Calculated properties

Compound; System; Functional; Remark; Result
Ru(0001)-(2×2) with 0.25 ML of O in hcp sites; Br atom (bonded to 3 Ru of the surface) of reacted TiBr4 (split into Br3Ti (on O and Ru) and Br (on Ru)), areal coverage of 0.99 per square nanometer; r2SCAN ΔSCF on r2SCAN+rVV10 geometries; "its lab check passed, but had no case like this; other products may be lower"; BE(Br 3d5/2) relative to the Fermi edge with single-line experimental calibration 69.14 eV
bare zinc-blende ZnS(110); "Br atom (bonded to Zn of the surface; accepting an H bond from S) of reacted HBr (split into Br (on Zn) and H (on S)), areal coverage of 0.82 per square nanometer"; HSE06 ΔSCF on r2SCAN+rVV10 geometries; "its lab check passed, but had no case like this; other products may be lower"; Br 3d5/2 binding energy (referenced to the vacuum level of the adsorbate-free surface, calibrated to one measured line) 73.57 eV